Computed values

[PBE+D3(BJ)] SnSSe [#164], -0.8% biaxial strain in the (0001) plane: strain along the (0001) plane normal = 0.786 %
[GGA-PBE] yttrium ruthenium tin silicide YRu3SnSi [#187], +3.6% biaxial strain in the (0001) plane: strain along the (0001) plane normal = -3.077 %